DFT results

crystal & symmetry & system & theory & remark & result \\
\hline
orthorhombic CMo$_2$ & #60 & vacancy-assisted cadmium migration, on Mo's site, paired with a vacancy of Mo, axes a < c < b, rich limits set by the pure elements or spontaneous vacancies, ignoring other compounds & PBEsol on r²SCAN geometries & the same calculation in r2SCAN missed its lab check; diffusion in real samples may be far faster & Mo-rich activation energy for diffusion via equilibrium vacancies 5.51 eV; C-rich activation energy for diffusion via equilibrium vacancies 5.21 eV \\
IrO2 & P42/mnm & Au migration by the vacancy mechanism, on Ir's site, paired with a vacancy of Ir & PBEsol on r²SCAN geometries & the same calculation in r2SCAN missed its lab check; a structure wasn't relaxed in its final electronic state & diffusion activation energy at constant vacancy concentration 4.29 eV \\
clean m-ZrO$_2$(001) & - & C atom (in C2H5S; bonded to 2 H, C and S) of reacted EtSH (split into C2H5S (on Zr) and H (on O)), coverage 0.93 per nm² & HSE06 ΔSCF on r²SCAN+rVV10 geometries & its lab check passed, but had no case like this; the surface is metastable, as it has a lower form; other products may be lower & C 1s core-level binding energy (CLBE, from the surface's pre-adsorption vacuum level, aligned to one measured peak) 290.34 eV \\
a shorted capacitor of wurtzite AlN (0001) between O-ended RuO2(101) electrodes & - & 8 cation planes thick, rutile RuO2 strained to fit the film, single domain, polarized from bottom to top, with one N vacancy in the outermost layer at the top interface, one per 50 Å², neutral cell & PBEsol on r²SCAN+rVV10 geometries & not checked against measurements; an electrode reconstructed & uncorrected vacancy formation energy referenced to N$_2$ at 0 K 3.82 eV \\